| Crystal | Symmetry | System | Theory | Result |
|---|---|---|---|---|
| hexagonal Os (osmium) | P6₃/mmc | chromium diffusion via vacancies, Os-site substitutional–vacancy pair, vacancy also on the Os site | RPBE on r²SCAN geometries | magnetic moment of Cr (in the lowest state) 0 μB |
| hexagonal HfB₂ (hafnium diboride) | P6/mmm | chromium diffusion via vacancies, Hf-site substitutional–vacancy pair, vacancy also on the Hf site | RPBE on r²SCAN geometries | magnetic moment of Cr (at the transition state) 1.42 μB |
| hexagonal V₂AlC (vanadium aluminium carbide) | P6₃/mmc | chromium interstitial migration | DFT (r2SCAN) | magnetic moment of Cr (at the transition state) 1.89 μB; relaxation volume (at the transition state) 15.6 Å³; shortest Cr-Al distance (at the transition state) 2.20 Å; shortest Cr-V distance (at the transition state) 2.36 Å |
| hexagonal ZrB₂ (zirconium boride) | P6/mmm | chromium diffusion via vacancies, Zr-site substitutional–vacancy pair, vacancy also on the Zr site | PBEsol on r²SCAN geometries | magnetic moment of Cr (in the lowest state) 1.21 μB |